Simulation summary

* In8P6AsSb in Amm2: HSE06 calculated maximum gap around the Fermi energy 0.743 eV, calculated energy gap between occupied and unoccupied states 0.743 eV
* Sc3InAl2N6 in C2/m, neutral In-on-Sc antisite (site 2 of 2), 36-atom cell: GW (G₀W₀@r2SCAN) calculated maximum gap around the Fermi energy 2.578 eV, calculated energy gap between occupied and unoccupied states 2.578 eV
* SnZrBr6 in No. 148, S_Br, substituted fraction x = 1/24: LDA calculated maximum gap around the Fermi energy 1.003 eV, calculated energy gap between occupied and unoccupied states 0.000 eV
* K2GeSe3 in No. 2, P_Se (site 1 of 3), substituted fraction x = 1/18: r²SCAN calculated maximum gap around the Fermi energy 0.789 eV, calculated energy gap between occupied and unoccupied states 0.789 eV
* WMo3Se6Te2 in No. 187, P_Te, substituted fraction x = 1/6: r2SCAN+D3(BJ)-ATM (remark: doubtful: the moment doesn't fit the electron count, so bands are partly filled on this k-mesh) calculated maximum gap around the Fermi energy 0.379 eV, calculated energy gap between occupied and unoccupied states 0.000 eV
* CdVO3 in No. 62, neutral Va_O (1-fold site), cell size N_atoms = 40: HSE06 calculated maximum gap around the Fermi energy 1.823 eV, calculated energy gap between occupied and unoccupied states 1.823 eV, total spin magnetic moment of the cell 8 μB, largest on-site spin moment 0.940 μB
* Zn6SeTe5 in No. 8: LC-ωPBE calculated maximum gap around the Fermi energy 6.622 eV, calculated energy gap between occupied and unoccupied states 6.622 eV
* SnZnSSe, Cd substituting for Zn in a sheet, 1 in 9: HSE06 calculated maximum gap around the Fermi energy 2.515 eV, calculated energy gap between occupied and unoccupied states 2.515 eV
* Al2PAs in P3m1, Si substituting for Al (site 5 of 8), 1 in 32: HISS (remark: doubtful) calculated maximum gap around the Fermi energy 1.401 eV, total spin magnetic moment of the cell 0.500 μB, largest on-site spin moment 0.083 μB
* Fr2NaTlCl6 in No. 225: HSE06 (remark: doubtful) calculated maximum gap around the Fermi energy 3.201 eV
* tetragonal SrHfO3, Re_Hf, substituted fraction x = 1/8: PBEsol (remark: doubtful) calculated maximum gap around the Fermi energy 2.125 eV [observed: undoped SrHfO3 (cubic perovskite, Pm-3m): band gap = 6.1 eV]
* Rb2ReCl6 in No. 225, neutral V_Re, cell size N_atoms = 36: PBEsol (remark: not the ground state) calculated maximum gap around the Fermi energy 0.238 eV, calculated energy gap between occupied and unoccupied states 0.000 eV